DFT results

| Compound | Symmetry | Method | Formation energy [eV/atom] |
|---|---|---|---|
| OsB2 | No. 166 | r2SCAN meta-GGA | -0.1 |